Relaxed structures from a DFT study of Zn on Si's site next to Zn on Si's site in Si (Fd-3m)

They can include metastable forms and reference structures, such as a clean host or a free molecule. Learned potentials proposed many of the starting structures, and made any amorphous part.

A periodic cell (Si254Zn2, net moment 2 μB), relaxed in r2SCAN:
256
Lattice="-10.8885 10.8885 10.8885 10.8885 -10.8885 10.8885 10.8885 10.8885 -10.8885" pbc="T T T"
Si 9.527 9.529 -9.526
Si 8.163 10.889 -8.165
Si 10.863 8.167 -8.135
Si 9.504 6.801 -6.785
Si 12.217 9.527 -6.78
Si 9.524 12.25 -6.804
Si 10.886 5.443 -5.441
Si 16.335 5.424 -5.421
Si 8.151 8.169 -5.43
Si 13.608 8.165 -5.444
Si 10.867 10.892 -5.421
Si 8.161 13.612 -5.442
Si 9.524 4.081 -4.079
Si 14.968 4.069 -4.068
Si 6.794 6.805 -4.074
Si 12.248 6.805 -4.081
Si 9.513 9.525 -4.069
Si 6.802 12.247 -4.083
Si 4.083 14.974 -4.081
Si 5.447 2.744 -2.742
Si 10.89 2.722 -2.72
Si 16.332 2.714 -2.712
Si 8.166 5.447 -2.72
Si 13.609 5.443 -2.719
Si 5.436 8.168 -2.716
Si 10.887 8.166 -2.719
Si 8.157 10.889 -2.712
Si 5.443 13.609 -2.722
Si 2.749 16.354 -2.7
Si 9.528 1.361 -1.36
Si 14.968 1.356 -1.354
Si 20.392 1.381 -1.364
Si 1.359 4.085 -1.361
Si 6.804 4.085 -1.36
Si 12.248 4.083 -1.358
Si 17.683 4.092 -1.361
Si 4.08 6.804 -1.357
Si 9.526 6.805 -1.358
Si 6.799 9.525 -1.354
Si 4.08 12.25 -1.361
Si 9.535 12.24 -1.361
Si 6.824 14.949 -1.364
Si 1.371 14.992 -1.35
Zn 2.61 18.944 -0.11
Si 10.887 0 0.003
Si 16.332 -0.003 0.002
Si 2.72 2.722 -0.001
Si 8.163 2.72 0
Si 13.608 2.721 0.003
Si 5.443 5.444 0.003
Si 10.886 5.443 0.002
Si 16.325 5.45 0.003
Si 2.72 8.167 0
Si 8.164 8.165 0.003
Si 13.609 8.166 0.002
Si 5.44 10.889 0.002
Si 10.893 10.882 0.003
Si 2.722 13.614 0.002
Si 0.02 16.354 0.029
Si 6.782 1.339 1.333
Si 14.969 -1.36 1.362
Si 1.329 1.385 1.361
Si 12.246 1.363 1.365
Si 17.69 1.362 1.362
Si 4.081 4.08 1.36
Si 9.524 4.081 1.363
Si 14.968 4.084 1.363
Si 1.363 6.804 1.36
Si 6.806 6.803 1.365
Si 12.247 6.804 1.363
Si 4.083 9.526 1.362
Si 9.527 9.525 1.363
Si 1.36 12.25 1.359
Si 6.805 12.247 1.362
Si -1.36 14.974 1.362
Si 4.083 14.972 1.363
Zn 4.193 -1.25 1.472
Si 1.356 17.69 1.452
Si 10.887 -2.72 2.722
Si 16.332 -2.72 2.719
Si 2.631 0.004 2.727
Si 8.144 -0.011 2.712
Si 13.608 0.001 2.724
Si -0.021 2.744 2.726
Si 5.432 2.701 2.712
Si 10.881 2.72 2.727
Si 16.328 2.722 2.723
Si 2.723 5.444 2.722
Si 8.164 5.438 2.727
Si 13.606 5.443 2.725
Si 0.004 8.168 2.716
Si 5.444 8.164 2.724
Si 10.886 8.163 2.725
Si 2.723 10.889 2.719
Si 8.165 10.885 2.722
Si -0.001 13.609 2.722
Si 5.444 13.609 2.723
Si 2.722 16.308 2.754
Si 9.528 -4.083 4.084
Si 14.968 -4.077 4.078
Si 6.782 -1.39 4.062
Si 12.246 -1.358 4.085
Si 17.69 -1.36 4.084
Si 4.054 1.339 4.062
Si 9.511 1.353 4.076
Si 14.968 1.363 4.085
Si 1.36 4.085 4.084
Si 6.796 4.068 4.076
Si 12.244 4.085 4.09
Si 17.691 4.083 4.081
Si -1.354 6.805 4.074
Si 4.085 6.803 4.085
Si 9.528 6.801 4.09
Si 14.968 6.805 4.084
Si 1.367 9.525 4.078
Si 6.806 9.525 4.085
Si 12.248 9.525 4.084
Si -1.363 12.247 4.082
Si 4.083 12.247 4.084
Si 9.526 12.248 4.081
Si 1.356 14.949 4.104
Si 6.805 14.969 4.084
Si 4.081 17.662 4.108
Si 10.89 -5.442 5.445
Si 16.332 -5.435 5.436
Si 8.163 -2.723 5.443
Si 13.608 -2.719 5.444
Si 5.432 -0.011 5.424
Si 10.881 0.004 5.443
Si 16.328 0 5.444
Si 2.72 2.72 5.442
Si 8.164 2.721 5.443
Si 13.608 2.724 5.447
Si 0.001 5.447 5.445
Si 5.447 5.438 5.443
Si -2.71 8.169 5.43
Si 2.724 8.165 5.444
Si 8.167 8.165 5.447
Si -5.445 10.889 5.443
Si 0.008 10.889 5.436
Si 5.443 10.885 5.444
Si -2.722 13.612 5.441
Si 8.167 13.607 5.446
Si 10.895 5.452 5.46
Si 2.723 13.596 5.458
Si 9.524 -6.802 6.804
Si 14.968 -6.791 6.792
Si 6.804 -4.083 6.807
Si 12.248 -4.08 6.806
Si 4.081 -1.363 6.803
Si 9.524 -1.359 6.803
Si 14.968 -1.36 6.807
Si 1.36 1.361 6.807
Si 6.796 1.353 6.791
Si 12.244 1.367 6.807
Si -1.359 4.081 6.804
Si 4.084 4.081 6.803
Si 9.528 4.085 6.807
Si -4.064 6.801 6.783
Si 1.363 6.805 6.806
Si 6.81 6.801 6.807
Si 12.259 6.816 6.826
Si -6.805 9.529 6.806
Si -1.348 9.525 6.792
Si 4.083 9.525 6.807
Si 9.528 9.528 6.808
Si 1.36 12.24 6.814
Si 6.801 12.248 6.805
Si -4.084 12.25 6.803
Si -5.414 8.167 8.142
Si -2.701 10.892 8.147
Si 10.886 -8.164 8.166
Si 8.166 -5.442 8.17
Si 13.609 -5.442 8.166
Si 5.443 -2.72 8.167
Si 10.886 -2.72 8.165
Si 2.723 0 8.167
Si 8.164 0.004 8.161
Si 13.606 0.003 8.165
Si 0.001 2.722 8.17
Si 5.448 2.72 8.161
Si 10.895 2.737 8.174
Si -2.721 5.443 8.166
Si 2.723 5.443 8.165
Si 8.18 5.452 8.174
Si 0.002 8.165 8.166
Si 5.446 8.163 8.165
Si 10.909 8.195 8.189
Si 2.723 10.882 8.172
Si 8.163 10.888 8.167
Si 4.08 -4.08 9.527
Si 9.526 -4.08 9.528
Si 1.363 -1.363 9.527
Si 6.806 -1.358 9.525
Si 12.247 -1.359 9.527
Si 4.085 1.363 9.525
Si 9.528 1.367 9.523
Si 1.363 4.083 9.528
Si 6.81 4.085 9.523
Si -6.717 6.801 9.524
Si -1.361 6.805 9.527
Si 4.084 6.804 9.527
Si 9.547 6.816 9.539
Si -4.06 9.527 9.496
Si 1.359 9.525 9.531
Si 6.804 9.525 9.528
Si -6.807 12.274 9.496
Si -5.441 10.893 10.799
Si 10.863 -10.857 10.89
Si 8.151 -8.153 10.891
Si 10.887 -5.442 10.888
Si 8.164 -2.719 10.887
Si 5.444 0.001 10.887
Si 10.886 0.003 10.886
Si -2.71 2.708 10.891
Si 2.724 2.721 10.887
Si 8.167 2.724 10.887
Si -5.414 5.42 10.89
Si 0.002 5.443 10.888
Si 5.446 5.443 10.886
Si -2.724 8.165 10.888
Si 2.722 8.166 10.888
Si 8.168 8.168 10.89
Si 9.513 -6.791 12.248
Si 6.799 -4.077 12.248
Si 4.083 -1.36 12.249
Si 9.527 -1.36 12.247
Si 1.367 1.356 12.248
Si 6.806 1.363 12.248
Si -1.348 4.069 12.248
Si 4.083 4.084 12.247
Si -4.06 6.774 12.249
Si 1.359 6.808 12.248
Si 6.804 6.805 12.248
Si -1.365 9.526 12.249
Si 8.157 -5.435 13.611
Si 5.44 -2.72 13.612
Si 2.723 -0.003 13.612
Si 8.165 0 13.608
Si 0.008 2.714 13.611
Si 5.443 2.722 13.608
Si -2.701 5.424 13.615
Si 2.723 5.449 13.604
Si 8.164 5.444 13.611
Si -5.441 8.076 13.615
Si 6.805 -1.36 14.969
Si 4.083 1.362 14.969
Si 1.36 4.092 14.962
Si 6.801 4.083 14.97
Si 5.443 -5.444 16.332
Si 2.722 -2.721 16.336
Si -0.001 0 16.332
Si 2.723 2.736 16.319
Si 1.356 1.381 17.672
Si 2.722 0.031 19.031
Si 1.356 -1.271 20.412

A periodic cell (Si254Zn2, charge -1, net moment 1 μB), relaxed in r2SCAN:
256
Lattice="-10.8885 10.8885 10.8885 10.8885 -10.8885 10.8885 10.8885 10.8885 -10.8885" pbc="T T T"
Si 9.53 9.531 -9.529
Si 10.898 8.177 -8.166
Si 8.167 10.89 -8.168
Si 9.541 6.821 -6.805
Si 8.159 8.169 -5.452
Si 5.447 5.448 -5.443
Si 10.891 5.446 -5.445
Si 5.441 16.317 -5.431
Si 9.53 4.084 -4.082
Si 14.97 4.083 -4.082
Si 6.803 6.809 -4.083
Si 12.248 6.804 -4.082
Si 9.514 9.528 -4.095
Si 6.798 12.249 -4.089
Si 4.081 14.96 -4.072
Si 5.444 2.723 -2.723
Si 16.337 2.728 -2.721
Si 2.723 5.444 -2.723
Si 8.162 5.443 -2.723
Si 13.611 5.444 -2.719
Si 5.442 8.167 -2.72
Si 10.871 8.165 -2.738
Si 2.72 10.886 -2.721
Si 8.155 10.887 -2.732
Si 5.444 13.603 -2.715
Si 2.722 16.319 -2.709
Si 9.534 1.359 -1.352
Si 14.974 1.364 -1.362
Si 6.801 4.081 -1.36
Si 12.246 4.08 -1.362
Si 4.08 6.805 -1.361
Si 9.523 6.801 -1.363
Si 6.803 9.526 -1.36
Si 12.224 9.512 -1.373
Si 4.081 12.244 -1.356
Si 9.512 12.247 -1.372
Si 1.363 14.964 -1.351
Si 14.929 6.825 -1.335
Si 10.893 -0.002 0.007
Si 16.332 0.001 0
Si 2.719 2.722 -0.005
Si 8.152 2.707 0.001
Si 13.612 2.724 0
Si 5.441 5.444 0
Si 10.858 5.412 -0.001
Si 13.52 8.15 0.026
Si 2.72 8.166 0
Si 8.166 8.165 0.001
Si -0.002 10.887 0
Si 5.445 10.888 0.003
Si 10.875 10.882 -0.02
Si 2.723 13.605 0.008
Si 0.015 16.347 0.001
Si 4.083 -1.362 1.361
Si 9.526 -1.363 1.363
Si 14.971 -1.36 1.361
Si 1.36 1.362 1.359
Si 6.795 1.35 1.362
Si 12.252 1.362 1.364
Si 17.696 1.364 1.358
Si 4.079 4.08 1.359
Si 9.504 4.061 1.361
Si 14.968 4.088 1.364
Si 1.357 6.803 1.358
Si 6.802 6.803 1.361
Si 12.199 6.767 1.355
Si 4.082 9.528 1.361
Si 9.53 9.52 1.364
Si 1.359 12.246 1.364
Si 6.807 12.25 1.365
Si -1.339 14.995 1.361
Si 4.084 14.972 1.364
Si 1.372 17.704 1.362
Si 5.444 -2.723 2.725
Si 10.885 -2.725 2.726
Si 2.721 0 2.723
Si 8.163 -0.004 2.725
Si 13.61 -0.001 2.723
Si -0.002 2.723 2.72
Si 5.432 2.712 2.722
Si 10.885 2.719 2.723
Si 16.332 2.724 2.719
Si 2.72 5.444 2.72
Si 8.143 5.421 2.723
Si 13.602 5.446 2.721
Si 10.849 8.116 2.732
Si -0.002 8.166 2.719
Si 5.445 8.17 2.72
Si 2.722 10.888 2.723
Si 8.171 10.886 2.72
Si 0.002 13.613 2.723
Si 5.447 13.613 2.726
Si 2.725 16.336 2.725
Si -2.7 16.355 2.723
Si 4.086 -4.083 4.089
Si 9.527 -4.088 4.09
Si 14.97 -4.085 4.084
Si 1.366 -1.357 4.087
Si 6.805 -1.364 4.089
Si 12.249 -1.362 4.083
Si 17.688 -1.359 4.077
Si -1.359 1.361 4.083
Si 4.079 1.355 4.087
Si 9.526 1.358 4.083
Si 14.971 1.363 4.081
Si -4.085 4.084 4.083
Si 1.361 4.081 4.083
Si 6.789 4.069 4.083
Si 12.247 4.082 4.084
Si -1.363 6.806 4.083
Si 4.081 6.811 4.076
Si 9.494 6.774 4.085
Si 14.964 6.789 4.107
Si 12.234 9.436 4.061
Si -4.071 9.534 4.104
Si 1.359 9.528 4.08
Si 6.807 9.529 4.083
Si 4.084 12.25 4.084
Si -1.362 12.251 4.083
Si -4.054 15.004 4.085
Si 1.363 14.972 4.083
Si 13.607 -2.725 5.446
Si 0.001 0.002 5.448
Si 10.888 -0.002 5.444
Si 16.327 -0.001 5.44
Si -2.722 2.721 5.443
Si 2.72 2.721 5.448
Si 8.164 2.719 5.443
Si 13.609 2.72 5.444
Si 0 5.444 5.443
Si 10.883 5.44 5.447
Si 5.441 5.452 5.435
Si 2.723 8.172 5.439
Si 8.162 8.163 5.446
Si 10.907 10.845 5.42
Si 0.001 10.89 5.444
Si 5.447 10.891 5.445
Si -2.719 13.615 5.447
Si 2.724 13.611 5.444
Si 5.448 -5.441 5.454
Si 2.725 -2.721 5.451
Si 8.162 -2.726 5.454
Si 5.442 -0.003 5.451
Si 13.594 8.138 5.46
Si -2.708 8.169 5.456
Si -5.419 10.903 5.457
Si 6.792 -4.071 6.829
Si 12.245 -4.089 6.805
Si 4.081 -1.359 6.817
Si 9.527 -1.36 6.807
Si 14.969 -1.363 6.805
Si 1.365 1.356 6.815
Si 6.806 1.362 6.806
Si 12.25 1.359 6.805
Si -1.361 4.083 6.805
Si 4.083 4.097 6.793
Si 9.525 4.079 6.807
Si -4.085 6.807 6.802
Si 1.361 6.813 6.799
Si 6.801 6.807 6.806
Si 12.248 6.786 6.824
Si -1.351 9.529 6.816
Si 4.084 9.53 6.805
Si 9.526 9.529 6.803
Si 1.362 12.249 6.804
Si -4.067 12.251 6.822
Si 6.811 12.254 6.804
Si 5.445 2.741 8.148
Si 8.164 -5.443 8.169
Si 5.43 -2.708 8.203
Si 10.882 -2.726 8.168
Si 2.725 -0.002 8.186
Si 8.166 -0.001 8.169
Si 0.001 2.721 8.17
Si 10.891 2.72 8.167
Si -2.723 5.445 8.167
Si 8.167 5.448 8.165
Si 2.723 5.456 8.155
Si -5.45 8.171 8.157
Si 0.007 8.167 8.173
Si 5.443 8.168 8.168
Si 10.887 8.165 8.166
Si -2.71 10.888 8.178
Si 2.724 10.89 8.167
Si 8.166 10.887 8.166
Si 0.001 13.607 8.167
Si 6.796 -6.79 9.537
Si 12.244 -6.809 9.518
Si 9.51 -4.074 9.537
Si 12.246 -1.364 9.527
Si 4.099 1.39 9.513
Si 9.53 1.364 9.526
Si -4.084 4.083 9.529
Si 1.363 4.099 9.515
Si 6.809 4.088 9.525
Si -6.804 6.807 9.525
Si -1.362 6.806 9.529
Si 4.084 6.807 9.528
Si 9.529 6.809 9.529
Si -4.086 9.526 9.525
Si 1.366 9.529 9.532
Si 6.805 9.53 9.528
Si -6.809 12.248 9.521
Si 6.786 -1.317 9.553
Si 8.166 -8.161 10.882
Si 5.43 -5.422 10.898
Si 10.882 -5.444 10.882
Si 8.142 -2.707 10.898
Si 5.459 0.092 10.912
Si -2.721 2.721 10.889
Si 2.728 2.738 10.866
Si 8.199 2.753 10.887
Si -5.445 5.446 10.889
Si 0 5.443 10.889
Si 5.446 5.445 10.889
Si -8.163 8.172 10.885
Si -2.725 8.167 10.889
Si 2.722 8.165 10.892
Si 8.166 8.169 10.889
Si -5.45 10.885 10.885
Zn 4.203 -1.477 12.088
Si 9.524 -6.803 12.248
Si 1.369 1.357 12.172
Si 6.844 1.411 12.241
Si 6.807 6.808 12.249
Si 6.779 -4.058 12.277
Si 9.521 -1.358 12.252
Si -1.357 4.079 12.253
Si 4.091 4.082 12.251
Si -4.082 6.804 12.252
Si 1.36 6.804 12.253
Si 8.161 -5.44 13.608
Si 8.163 0.008 13.609
Si 0.026 2.697 13.583
Si 5.493 2.761 13.618
Si -2.72 5.442 13.613
Si 2.725 5.439 13.609
Si 5.441 8.165 13.609
Si 5.436 -2.718 13.689
Zn 2.601 0.116 13.773
Si 4.172 1.378 14.946
Si -1.338 1.346 14.963
Si -4.078 4.083 14.979
Si 1.375 4.061 14.963
Si -2.706 2.713 16.324
Si 2.764 2.703 16.307
Si 0.008 5.429 16.324
Si 4.079 -1.359 17.675
Si 1.374 1.347 17.658
Si -1.36 4.082 17.692
Si 4.081 4.083 17.691
Si 2.723 -0.002 19.043
Si 0.012 2.71 19.032
Si 1.362 -1.358 20.41
Si -1.358 1.365 20.407
Si 0 0.003 21.772

A periodic cell (Si254Zn2, charge -2), relaxed in r2SCAN:
256
Lattice="-10.8885 10.8885 10.8885 10.8885 -10.8885 10.8885 10.8885 10.8885 -10.8885" pbc="T T T"
Si 9.527 9.53 -9.529
Si 10.896 8.176 -8.166
Si 9.536 6.817 -6.807
Si 8.155 8.168 -5.455
Si 5.446 5.444 -5.442
Si 10.89 5.446 -5.445
Si 8.164 13.61 -5.446
Si 5.439 16.311 -5.423
Si 9.528 4.083 -4.083
Si 14.968 4.083 -4.083
Si 6.801 6.806 -4.084
Si 12.246 6.804 -4.082
Si 9.509 9.526 -4.099
Si 6.792 12.248 -4.093
Si 4.083 14.955 -4.065
Si 5.446 2.724 -2.722
Si 10.89 2.721 -2.72
Si 16.338 2.731 -2.72
Si 2.723 5.444 -2.722
Si 8.164 5.445 -2.721
Si 13.614 5.447 -2.719
Si 5.443 8.168 -2.72
Si 10.867 8.17 -2.744
Si 2.719 10.886 -2.72
Si 8.149 10.89 -2.739
Si 5.441 13.599 -2.711
Si 2.72 16.315 -2.705
Si 14.974 1.366 -1.362
Si 6.801 4.082 -1.36
Si 12.246 4.084 -1.362
Si 4.079 6.806 -1.359
Si 9.526 6.803 -1.363
Si 6.806 9.526 -1.36
Si 12.214 9.515 -1.381
Si 4.082 12.24 -1.352
Si 9.504 12.246 -1.381
Si 6.803 14.97 -1.358
Si 9.536 1.359 -1.349
Si 14.921 6.832 -1.334
Si 1.362 14.962 -1.349
Si 10.896 0 0.01
Si 16.331 0.002 0.001
Si 2.718 2.723 -0.005
Si 8.155 2.71 0.002
Si 13.613 2.728 0.001
Si 5.443 5.446 0.002
Si 10.867 5.422 0.004
Si 2.719 8.167 0.001
Si 8.173 8.169 0.003
Si 13.526 8.181 0.016
Si 5.447 10.886 0.006
Si 10.867 10.901 -0.034
Si 2.721 13.602 0.01
Si 0.011 16.343 0.003
Si 12.213 6.785 1.349
Si 4.082 -1.361 1.362
Si 9.527 -1.363 1.364
Si 14.97 -1.361 1.362
Si 1.361 1.361 1.36
Si 6.796 1.352 1.362
Si 12.253 1.365 1.364
Si 17.694 1.366 1.359
Si -1.362 4.083 1.364
Si 4.079 4.082 1.359
Si 9.509 4.067 1.36
Si 14.968 4.095 1.365
Si 1.355 6.804 1.359
Si 6.806 6.806 1.36
Si 4.082 9.528 1.362
Si 9.543 9.527 1.361
Si 1.356 12.245 1.364
Si 6.81 12.249 1.365
Si -1.346 14.989 1.36
Si 4.084 14.971 1.364
Si 1.369 17.702 1.362
Si 5.442 -2.721 2.725
Si 10.886 -2.727 2.726
Si 2.721 0 2.723
Si 8.164 -0.003 2.725
Si 13.61 0 2.723
Si 19.053 0.002 2.72
Si 0 2.721 2.72
Si 5.434 2.714 2.722
Si 10.888 2.724 2.724
Si 16.331 2.728 2.719
Si 2.719 5.445 2.72
Si 8.149 5.427 2.724
Si 13.609 5.46 2.724
Si 10.867 8.131 2.735
Si -0.007 8.167 2.719
Si 5.447 8.171 2.72
Si 2.721 10.889 2.723
Si 8.177 10.885 2.72
Si -0.003 13.61 2.724
Si 5.448 13.612 2.726
Si -2.706 16.349 2.724
Si 2.724 16.334 2.725
Si 4.085 -4.084 4.089
Si 9.528 -4.092 4.09
Si 1.365 -1.358 4.088
Si 6.805 -1.364 4.089
Si 12.249 -1.363 4.083
Si 17.684 -1.361 4.074
Si -1.36 1.36 4.084
Si 4.079 1.356 4.088
Si 9.528 1.361 4.083
Si 14.968 1.365 4.079
Si -4.083 4.084 4.086
Si 1.361 4.081 4.084
Si 6.792 4.073 4.082
Si 12.251 4.091 4.081
Si -1.363 6.804 4.086
Si 4.082 6.814 4.075
Si 9.504 6.785 4.08
Si 14.984 6.785 4.119
Si 12.263 9.444 4.069
Si -4.064 9.515 4.119
Si 1.356 9.53 4.079
Si 6.81 9.531 4.083
Si -1.37 12.247 4.081
Si 4.084 12.249 4.083
Si -4.064 14.994 4.08
Si 1.36 14.97 4.083
Si 13.606 -2.727 5.446
Si -0.001 0.001 5.447
Si 10.888 -0.003 5.444
Si 16.322 0 5.436
Si 2.72 2.722 5.447
Si 8.164 2.719 5.444
Si 13.608 2.724 5.444
Si 0 5.446 5.442
Si 10.885 5.444 5.447
Si 5.441 5.454 5.433
Si 2.721 8.176 5.436
Si 8.166 8.164 5.446
Si 10.914 10.839 5.418
Si -0.003 10.89 5.444
Si 5.448 10.892 5.446
Si -2.722 13.613 5.447
Si 2.724 13.61 5.444
Si 5.449 -5.443 5.453
Si 2.724 -2.721 5.451
Si 8.164 -2.728 5.453
Si 5.443 -0.003 5.451
Si 13.597 8.131 5.465
Si -2.701 8.17 5.465
Si -5.41 10.901 5.465
Si 6.791 -4.07 6.828
Si 12.242 -4.092 6.805
Si 4.079 -1.358 6.818
Si 9.526 -1.359 6.806
Si 14.968 -1.363 6.805
Si 1.363 1.358 6.813
Si 6.806 1.364 6.806
Si 12.25 1.361 6.804
Si -1.362 4.083 6.804
Si 4.083 4.101 6.789
Si 9.527 4.082 6.806
Si -4.082 6.803 6.807
Si 1.362 6.817 6.796
Si 6.803 6.808 6.805
Si 12.252 6.785 6.828
Si -1.346 9.526 6.823
Si 4.084 9.53 6.805
Si 9.529 9.533 6.804
Si -4.064 12.246 6.828
Si 1.36 12.248 6.804
Si 6.813 12.256 6.804
Si 5.439 2.743 8.145
Si 2.72 5.461 8.149
Si 8.163 -5.442 8.169
Si 5.429 -2.708 8.203
Si 10.879 -2.728 8.168
Si 2.72 0.001 8.183
Si 8.163 -0.005 8.169
Si -0.004 2.725 8.166
Si 10.888 2.719 8.168
Si -2.723 5.445 8.169
Si 8.165 5.446 8.167
Si -5.448 8.169 8.16
Si 0.011 8.168 8.177
Si 5.442 8.167 8.169
Si 10.886 8.164 8.166
Si -2.706 10.89 8.183
Si 2.724 10.891 8.168
Si 8.165 10.886 8.167
Si 9.528 -9.521 9.519
Si 6.791 -6.783 9.541
Si 12.242 -6.807 9.519
Si 9.504 -4.07 9.541
Si 12.243 -1.364 9.527
Si 4.095 1.396 9.508
Si 9.526 1.364 9.527
Si 1.364 4.105 9.507
Si 6.807 4.084 9.525
Si -6.805 6.806 9.526
Si -1.361 6.806 9.531
Si 4.083 6.804 9.529
Si 9.528 6.808 9.529
Si -4.085 9.526 9.526
Si 1.369 9.528 9.536
Si 6.803 9.53 9.529
Si -6.81 12.249 9.522
Si 6.778 -1.312 9.554
Si 10.886 -10.885 10.884
Si 8.164 -8.158 10.883
Si 5.429 -5.408 10.903
Si 10.879 -5.443 10.883
Si 8.13 -2.708 10.903
Si 10.881 -0.003 10.89
Si 5.428 0.083 10.904
Si -2.722 2.724 10.887
Si 2.708 2.742 10.854
Si 8.187 2.743 10.893
Si -5.446 5.446 10.889
Si -0.002 5.444 10.887
Si 5.44 5.437 10.892
Si -8.165 8.171 10.885
Si -2.725 8.168 10.889
Si 2.724 8.163 10.894
Si 8.163 8.167 10.89
Si -5.45 10.886 10.885
Zn 4.233 -1.512 12.099
Si 1.375 1.346 12.167
Si 6.824 1.396 12.237
Si 4.083 4.067 12.249
Si 6.804 6.804 12.249
Si 6.778 -4.057 12.299
Si 9.514 -1.358 12.253
Si -1.36 4.081 12.255
Si -4.085 6.806 12.253
Si 1.36 6.799 12.253
Si 8.163 -5.442 13.606
Si 8.149 0.001 13.612
Si 0.025 2.696 13.562
Si 5.478 2.742 13.624
Si -2.723 5.444 13.609
Si 2.724 5.432 13.608
Si 5.438 8.163 13.608
Si 5.428 -2.707 13.694
Zn 2.57 0.151 13.762
Si -1.326 1.347 14.958
Si 4.166 1.346 14.957
Si 1.375 4.047 14.958
Si -4.076 4.082 14.978
Si 4.079 6.799 14.972
Si -2.701 2.709 16.32
Si 2.77 2.696 16.307
Si 0.012 5.422 16.32
Si 4.083 -1.362 17.678
Si 1.374 1.347 17.659
Si -1.36 4.081 17.692
Si 4.077 4.081 17.692
Si 2.724 -0.003 19.043
Si 0.012 2.709 19.033
Si 1.361 -1.358 20.41
